Simulation summary

| compound | space group | method | remark | ΔE_f [eV/atom] | experimental value |
|---|---|---|---|---|---|
| Ba2HgSb2 | Cmc21 | r²SCAN | - | -1.02 | - |
| orthorhombic ReWSe₄ | Pmmn | r2SCAN+D3(BJ) | - | -0.39 | - |
| monoclinic WYO₄ | C2/c | HSE06 | doubtful: it includes the strain energy of another functional's geometry | -2.71 | - |
| orthorhombic ZrHf₂CN₂ | Immm | r2SCAN+SOC | - | -1.70 | - |
| tetragonal Cu₇Ag₂ | I4/mmm | PBEsol | - | 0.05 | - |
| tetragonal ZnScMg₂ | I4/mmm | MACE-MPA-0 (machine-learned potential) | - | -0.17 | - |
| tetragonal SnGaCu₂La | P4/nmm | PBEsol+D3(BJ) | doubtful: it includes the strain energy of another functional's geometry | -0.48 | - |
| orthorhombic NaSi₆ | Cmcm | MACE-MPA-0 (machine-learned potential) | doubtful: it relaxed to a cell whose proportions differ from the given one's by over 8% | 0.01 | - |
| AgGaP2S6 | C2 | r²SCAN | doubtful: it includes the strain energy of another functional's geometry | -0.41 | - |
| orthorhombic Ag₂SiSeTe₂ | Cmc2₁ | PBEsol | - | -0.07 | - |
| HfTaGe | P4/nmm | r2SCAN+SOC | doubtful: it includes the strain energy of another functional's geometry | -0.62 | - |
| orthorhombic V₄MgCaO₁₀ | Amm2 | HSE06 | - | -2.76 | - |
| In2S3 | R-3c | r²SCAN | - | -0.77 | In2S3 (SOL-A): formation enthalpy = -85 kcal/mol (298 K) |
| orthorhombic Sc₂SrO₄ | Cmcm | MACE-MPA-0 (machine-learned potential) | - | -3.47 | - |
| trigonal Hg₂BeTe₃ | P3m1 | vdW-DF3-opt2 | - | -0.11 | - |
| tetragonal Zn₂SnSb₂ | I4cm | HSE06 | doubtful: it includes the strain energy of another functional's geometry | 0.03 | - |
| Ru2Pt2NiAl5 | P4/mmm | HSE06 | doubtful: it includes the strain energy of another functional's geometry | -0.99 | - |
| monoclinic InZnAgTe₃ | Cm | vdW-DF3-opt1 | doubtful: it includes the strain energy of another functional's geometry | -0.27 | - |
| trigonal V₂Nb₅CN₆ | P3m1 | HSE06 | doubtful: it includes the strain energy of another functional's geometry | -1.13 | - |
| monoclinic Be₃MgGe₄P₈ | C2 | r²SCAN | - | -0.31 | - |
| monoclinic Fe₂P₂O₇ | P2₁/c | r²SCAN | - | -2.06 | - |
| tetragonal Ag₂Au₃ | P4/m | BEEF-vdW | doubtful: it includes the strain energy of another functional's geometry | -0.03 | - |
| hexagonal Al₉Mn₂Ba | P6/mmm | HSE06 | doubtful | -0.09 | - |
| monoclinic K₂Rb₄AsP | C2/m | MACE-MPA-0 (machine-learned potential) | - | -0.24 | - |